Computed values

The sulfur-zirconium pair (SO–ZrSi) in α-quartz silica (P3_221) (net spin 1 μB at charge +3 and 0 μB at charge +2, in a metastable form at charge +2) was studied in DD-r2SCAN (remark: it has rearranged away from the named sites; an unsure charge correction; one vibration describes it poorly; such values missed their lab check), where its Huang–Rhys S of the final charge state +3 after a vertical transition at the geometry of charge state +2 equals 75, its effective phonon frequency ħΩ for charge state +3 in the +3/+2 configuration coordinate diagram equals 23 meV, its Huang–Rhys S of the final charge state +2 after a vertical transition at the geometry of charge state +3 equals 51, its effective phonon frequency ħΩ for charge state +2 in the +3/+2 configuration coordinate diagram equals 25 meV, its free-to-bound emission linewidth at 0 K (electron capture in charge state +3) equals 0.50 eV and its emission linewidth at 0 K for hole capture by the +2 charge state equals 0.52 eV.